Simulation summary

Ti3MoSi3Ge in Pmm2, Ga substituting for Si (site 3 of 3), under -2.4% of biaxial strain in the (001) plane (on the ordered crystal's own axes), 16.7% Ga | PBEsol | D(E) averaged from about 0.4 eV below to about 0.4 eV above E$_F$ 0.643 states/eV per atom
Pb$_2$SnBr$_2$I$_4$ in No. 156, neutral lead vacancy defect (Vac$_{\mathrm{Pb}}$) (next to 3 Br and 3 I), periodic cell with 36 atoms | PBE+D3(BJ) | mean outward NN displacement Δr around the defect -0.071 Å | maximum displacement of a host atom from its unrelaxed position 0.269 Å